Within r2SCAN+rVV10, La₄Zn₂O (I4/mmm) is found to have an enthalpy of formation of -1.0 eV atom⁻¹. Within HSE06, ordered Cd₀.₈Zn₀.₂S (I-4m2) is found to have a theoretical band gap of 2.3 eV.